Simulation summary

SiH3(OH) adsorbed on hydroxylated α-cristobalite SiO2(101) with 4.9 single Si–OH groups per nm² (molecular adsorbate, areal density 0.61 nm⁻²) was studied in r2SCAN+rVV10, where its shortest H-bond length, O-H···O, measured from the adsorbate's H to the acceptor O equals 1.76 Å, its maximum change in O–H bond length upon adsorption equals 0.025 Å, its maximum change in Si–O bond length upon adsorption equals 0.021 Å and its maximum change in Si–H bond length upon adsorption equals -0.005 Å.